At the GGA-PBEsol level, a slab cut parallel to the (0001) plane of AuCu2Sn4 (about 9 Å thick (on the ordered crystal's own axes), with Bi for the outermost Sn) shows a mean nearest-neighbour (NN) spacing of 2.702 Å, a thickness excluding van der Waals radii of 7.523 Å and a distance from a substituted site to the nearest host atom in the film of 2.755 Å.
According to r²SCAN, the (100) surface of ScPd2In7 in I4/mmm (6.8 Å film) has a mean nearest-neighbour (NN) spacing of 2.804 Å, a distance between the top and bottom atomic planes of the slab of 5.280 Å and a shortest interatomic distance d_min of 2.614 Å.
According to r²SCAN, Y4N3(11-20) surface in R-3m (6.9 Å film) has a mean nearest-neighbour (NN) spacing of 2.227 Å, a distance between the top and bottom atomic planes of the slab of 5.480 Å and a shortest interatomic distance d_min of 2.152 Å.
According to GGA-PBEsol, nickel(111) surface (10.0 Å film) has a mean nearest-neighbour (NN) spacing of 2.431 Å, a distance between the top and bottom atomic planes of the slab of 7.939 Å and a shortest interatomic distance d_min of 2.427 Å.